DFT results

| formula | symmetry | case | theory | remark | ⁹¹Zr isotropic hyperfine coupling constant [MHz] |
|---|---|---|---|---|---|
| ordered Hf$_{0.5}$Zr$_{0.5}$O$_{2}$ | No. 7 | hafnium-site silver (Ag$_{Hf}$), polar orthorhombic phase, Hf and Zr in alternate (001) planes, charge +1, spin 1, about C1 symmetry, nucleus: Zr with 7 O at 2.02 to 2.26 Å, 4.37 Å from the atom with the most spin | PBEsol on HSE06 geometries | hardly checked against measurements for such a metal; a lower, rearranged state exists; the isotropic part is numerically unsure by about 3 MHz; the isotropic part lacks core polarization | 5.85 |
| monoclinic ZrO$_{2}$ | - | zirconium-site palladium (Pd$_{Zr}$), charge +2, spin 1, about C1 symmetry, nucleus: Zr with 7 O at 2.03 to 2.33 Å, 2.33 Å from the atom with the most spin | DD-PBE0 on HSE06 geometries | hardly checked against measurements for such a metal; a lower, rearranged state exists; the isotropic part is numerically unsure by about 3 MHz; the isotropic part lacks core polarization | 8.19 |